Calculated properties

Task: estimate the PBEsol ΔSCF on r2SCAN+rVV10 geometries result for an N atom (in C10H24MoN3; bonded to C and Mo; one of 2 alike) of the adsorbed product of the step N-H* + Mo(NtBu)2(NMe2)2 → N-Mo(NtBu)2(NMe2)* + HNMe2 on (0001)-oriented β-Si$_{3}$N$_{4}$ with surface concentrations of 6.0 × 10¹⁴ NH$_{2}$/cm² and 6.0 × 10¹⁴ NH/cm² (adsorbate coverage of 0.67 per nm²) (remark: not checked against measurements; the product may have lower forms).
Answer: core-level N 1s binding-energy shift (relative to N bonded to C and Mo in gaseous Mo(NtBu)2(NMe2)2) -0.81 eV

Task: estimate the PBEsol ΔSCF on r2SCAN+rVV10 geometries result for an N atom (in C8H23HfN4; bonded to N, 2 C and Hf) of the adsorbed product of the step O-Hf(NEtMe)3* + Me2NNH2 → O-Hf(NEtMe)2(NHNMe2)* + HNEtMe (earlier: Hf(NEtMe)4 binds at O-H and loses NEtMe as HNEtMe) on (101) face of alpha-cristobalite SiO$_{2}$ carrying 4.9 hydroxyls per square nanometre as single silanols (adsorbate coverage of 0.61 per nm²) (remark: not checked against measurements; the product may have lower forms).
Answer: core-level N 1s binding-energy shift (relative to N bonded to N and 2 C in gaseous Me2NNH2) 0.22 eV